Computed values

Crystal	Space group	Case	Theory	Result
rhombohedral sodium azide	-	initial space group R3m	PET-OMAD-S+D3(BJ) (machine-learned potential)	atomic volume 14 Å³/atom
Sc2GeS	I-42d	-	r2SCAN	CBM effective mass 2.08 m0